{"formula": "Na4Cu2O3", "sg": "Cmcm", "xc": "r2SCAN+U", "rigidity modulus [GPa]": 31, "modulus of elasticity in tension [GPa]": 79}
{"formula": "YNbO4", "sg": "P2/c", "xc": "r2SCAN+rVV10", "bulk modulus B0 [GPa]": 166}